| compound | symmetry | case | theory | remark | specific surface energy [J/m2] |
|---|---|---|---|---|---|
| Ca₃Mg₄Sc | #123 | (110) face, d_slab = 5.3 Å | PET-OMAD-S (machine-learned potential) | - | 0.60 |
| VRuNiGa | I-4m2 | (100) surface, 7.6 Å film | MACE-MPA-0 (machine-learned potential) | - | 2.01 |
| YZrCo₂ | #123 | (110) face, d_slab = 9.0 Å | r²SCAN | doubtful: it includes the strain energy of another functional's geometry | 2.00 |
| TiNbSb | I4mm | (100) surface, 3.5 Å film | GGA-PBEsol | - | 1.88 |